Crystal	Functional	Remark	Result
P21/m Pt6Si5(001) on P-3m1 TiS2(0001)	r2SCAN+rVV10	this method failed a lab check: work of separation	work of separation 1.53 J/m²
Re(0001) on a TaN-terminated Ta2N(11−21) (ε-Fe2N structure) substrate	r2SCAN+rVV10	-	work of separation 4.71 J/m²; work of adhesion (at most twice the metal's surface energy) 4.71 J/m²; contact angle 62.1 degrees; spacing 2.22 Å
MnAs(10-11) with a hexagonal C(0001) overlayer	r2SCAN+rVV10	-	work of separation 0.579 J/m²; shortest distance across 2.30 Å; contact potential 0.871 eV
Tl2O(0001) with a GaGeTe(0001) overlayer	r2SCAN+rVV10	-	work of separation 0.262 J/m²; shortest distance across 3.96 Å; interface dipole -0.0544 eV
InSe(0001) [P63/mmc] with a Cs2S3(110) overlayer	r2SCAN+rVV10	-	work of separation 0.209 J/m²; shortest distance across 3.32 Å; interface dipole -0.810 eV
Ta4AlC3(0001) with an Ir2Si(010) overlayer	r2SCAN+rVV10	-	work of separation 5.74 J/m²; shortest distance across 2.54 Å; contact potential 0.304 eV
Ba3P4(100) with a Ca2AsI(10-14) overlayer	r2SCAN+rVV10	-	work of separation 0.667 J/m²
Im-3m Na(110) on Pm-3m Sr3SnO(110)	r2SCAN+rVV10	-	work of separation 0.584 J/m²; shortest distance across 2.48 Å; contact potential 1.05 eV
BaWO4(001) with a FeB(001) overlayer	r2SCAN+rVV10	this method failed a lab check: work of separation	work of separation 0.998 J/m²
Ru(0001) with a Ni3Si(111) overlayer	r2SCAN+rVV10	-	work of separation 4.54 J/m²; shortest distance across 2.43 Å; contact potential 0.160 eV
Ga4GeO8(001) with a TiAl(001) overlayer, lattice match 2	r2SCAN+rVV10	this method failed a lab check: work of separation	work of separation 3.85 J/m²
SrF2(111) with a CaZn2P2(0001) overlayer	r2SCAN+rVV10	-	work of separation 0.898 J/m²; shortest distance across 2.13 Å; interface dipole 1.45 eV
Pnma ZrGe(110) on I-42d MgSiAs2(110)	r2SCAN+rVV10	this method failed a lab check: work of separation	work of separation 1.38 J/m²
MoSe2(0001) with a K2PtCl6(111) overlayer	r2SCAN+rVV10	-	work of separation 0.297 J/m²; shortest distance across 3.66 Å; interface dipole -0.0629 eV
Pm-3m Ca3SnO(100) on Pna21 ZnSiN2(100)	r2SCAN+rVV10	-	work of separation 1.73 J/m²; shortest distance across 1.66 Å; interface dipole -1.74 eV
YN(100) with a BeTe(100) overlayer	r2SCAN+rVV10	-	work of separation 1.58 J/m²; shortest distance across 1.60 Å; interface dipole 2.80 eV
Y2SiO5(10-1) with a Nb3B2(100) overlayer, lattice match 2	r2SCAN+rVV10	this method failed a lab check: work of separation	work of separation 1.86 J/m²
polar orthorhombic ZrO2(210) with an Au(111) overlayer	r2SCAN+rVV10	this method failed a lab check: work of separation	work of separation 0.893 J/m²
LaNi2(100) with a LaBi(100) overlayer	r2SCAN+rVV10	-	work of separation 1.48 J/m²; shortest distance across 2.64 Å; contact potential 0.361 eV
Rb2O(111) with a Li2O(111) overlayer	r2SCAN+rVV10	-	work of separation 0.198 J/m²; shortest distance across 2.76 Å; interface dipole 0.373 eV
Ag(111) on a C-terminated WC(0001) (tungsten carbide structure) substrate	r2SCAN+rVV10	-	work of separation 2.53 J/m²; work of adhesion (at most twice the metal's surface energy) 2.48 J/m²; contact angle 0 degrees; spacing 1.85 Å
TiSi(110) with a hexagonal NbN(10-10) overlayer	r2SCAN+rVV10	-	work of separation 2.28 J/m²; shortest distance across 1.75 Å; contact potential 1.18 eV
NaBiO3(0001) with an Ag(111) overlayer	r2SCAN+rVV10	this method failed a lab check: work of separation	work of separation 1.16 J/m²
LaTe(100) with an Ir2P(111) overlayer	r2SCAN+rVV10	-	work of separation 2.31 J/m²; shortest distance across 2.59 Å; contact potential 2.16 eV